Crystal, Space group, Functional, Remark, Result
Li₂SbPO₆, "R3̄, rhombohedral", PBEsol, -, D_calc 4.932 g/cm^3; mean nearest-neighbor separation 1.784 Å; cell parameter a 4.867 Å; unit-cell edge length c 12.93 Å; average P-site bond length (6 nearest neighbors) 1.722 Å
Ba2Fe2OS2F2, I4/mmm, PBE, "doubtful: the average over energy may be far from the value at the Fermi level itself, and can even change the other way", density of electronic states g(E) within roughly 0.2 eV on either side of the Fermi level 0.316 states/eV per atom; degree of spin polarisation around E_F -50.78 %
HfN, "P6₃mc, hexagonal", LDA, doubtful: it includes the strain energy of another functional's geometry, energy relative to the P63/mmc phase 518.1 meV atom⁻¹
Mn₂Ca₂N, "P4/mmm, tetragonal", PBE, -, heat of formation -0.13 eV/atom